According to B3LYP-D4/C-PCM with no outer waters, the aqueous [MoO(C$_6$H$_4$O$_2$)(OH)(H$_2$O)] complex (distorted trigonal bipyramidal, doublet, ligand bound by 2 phenolic O; ligand, in any protonation state: catecholate) has a shortest bond length from Mo to the ligand's phenolic O of 1.966 Å, a longest bond length from Mo to the ligand's phenolic O of 1.978 Å, a molybdenum–oxo bond distance of 1.689 Å, a length of the Mo–O(H) bond of 1.932 Å and a bond length R(Mo–OH₂) of 2.130 Å.